Computed values

Formula & Space group & Case & Method & Remark & Surface energy [J/m²] \\
\hline
Cu18 O36 Sc17 Y1 & P-3m1 & (10-10) slab & DFT (r2SCAN) & - & 0.9 \\
YIr2Si & P63/mmc & (11-24) surface & r²SCAN+rVV10 & - & 2.2 \\
In1 N1 Sc2 & P6_3/mmc & (10-11) slab & DFT-PBEsol & - & 1.4 \\
Al1 C2 Nb4 & Cmcm & (131) slab & DFT (r2SCAN) & - & 2.5 \\
Al2 Ba1 Si2 & P-3m1 & (10-12) slab & DFT (r2SCAN) & - & 0.7 \\
Ba1 O5 Ti2 & C2 & (010) slab & DFT (r2SCAN) & - & 0.9 \\
Mo1 N2 Ta1 & Pmmn & (012) slab & DFT (r2SCAN) & - & 1.5 \\
HfZr4N & C2/c & (20-1) surface & DFT (r2SCAN) & - & 2.0 \\
ScZr5N6 & C2/m & (131) surface & DFT (r2SCAN) & - & 1.6 \\
La8 Nb1 O48 Sb7 Ti8 & P312 & (11-20) slab & DFT (r2SCAN) & perhaps lowered by a distortion & 1.6 \\
CaAu6 & C2/c & (001) surface & DFT (r2SCAN) & - & 1.0 \\
ordered In0.75Ga0.25Te & I-42m & (110) slab & RPBE & may be polar & 0.2 \\
Al3 Zr5 & I4/mcm & (301) slab & DFT (r2SCAN) & - & 1.9 \\
Ba1 O4 Si1 Zn1 & P6_3 & (11-21) slab & DFT (r2SCAN) & perhaps lowered by a distortion & 1.1 \\
B2 Mn5 Si1 & I4/mcm & (114) slab & DFT (r2SCAN) & - & 2.4 \\
BaGdO3 & R-3c & (10-14) surface & r²SCAN+rVV10 & - & 0.8 \\
Cl7 Cs1 Mo3 & P-31c & (2-1-12) slab & r²SCAN+rVV10 & - & 0.2 \\
HfNiAl & P-62m & (11-20) surface, no spin & DFT (r2SCAN) & - & 2.2 \\
B1 Hf1 Rh3 & Pm-3m & (310) slab & DFT (r2SCAN) & - & 2.3 \\
Mg1 Sr1 & Pm-3m & (100) slab & r²SCAN+rVV10 & - & 0.7 \\
Fe1 Ga2 Hf6 & P-62m & (11-21) slab & DFT (r2SCAN) & - & 1.9 \\
Ga(NO2)(NO3)4 & I-4 & (110) surface & r²SCAN+rVV10 & perhaps lowered by a distortion & 0.2 \\
ordered Hf0.25Ti0.75 & P6_3/mmc & (0001) slab & DFT (r2SCAN) & - & 2.1 \\
Cu2 S1 Si1 Te3 Zn1 & Cm & (010) slab & DFT (r2SCAN) & - & 0.5 \\
B2 Ir1 Ti2 & Pnnm & (201) slab & DFT (r2SCAN) & - & 2.9 \\
La3 O3 Se1 & R-3 & (11-26) slab & DFT (r2SCAN) & - & 0.8 \\
Sc3Pt4Al7 & C2/m & (112) surface & DFT (r2SCAN) & - & 1.4 \\
Ta2Ge & I4/mcm & (111) surface & DFT (r2SCAN) & - & 2.2 \\
B8 Ga1 Ni9 & Cmcm & (110) slab, no spin & DFT (r2SCAN) & - & 2.1 \\
rock-salt HoTe & Fm-3m & (100) surface & DFT (r2SCAN) & - & 0.3 \\
Cu6Sn5 & C2/c & (110) surface & DFT (r2SCAN) & - & 0.8 \\
Sr3Ga2O6 & R-3 & (0001) surface & DFT (r2SCAN) & - & 0.9 \\